DFT results

At the LDA level, Y/V co-substituted anatase TiO2 with 1 Y and 1 V on the Ti sublattice per 8 f.u. (lowest arrangement found, stress-free, space group Cmm2, the ideal anatase cell's axes a ≤ b) (remark: the same calculation in r2SCAN+rVV10 missed its lab check; functionals give different space groups; the cell is polar, so this may be a frozen ferroelectric's response) shows a fractional soft-mode contribution to ε_ion along b of 0.35.